First-principles data

LaC8 [P6/mmm]; DFT-HSE06; calculated bandgap energy: 0.00 eV
Ta5Cr(010) surface [Cmmm], thickness t = 13.6 Å; DFT-r2SCAN; calculated bandgap energy: 0.00 eV